First-principles data

compound, symmetry, method, remark, ΔE_f [eV/atom]
Sc3Pt2Ga, Immm, SCAN+rVV10, doubtful: it includes the strain energy of another functional's geometry, -1.3